Computed values

At the HSE03 level, the (110) surface of Y4Au5In in P4/mmm (10.0 Å film) shows a vacuum work function of 3.38 eV.
According to r²SCAN+D3(BJ)-ATM, a (100) slab of YPd2Zn4 in P42/mnm (3.7 Å film) has a vacuum work function of 3.85 eV.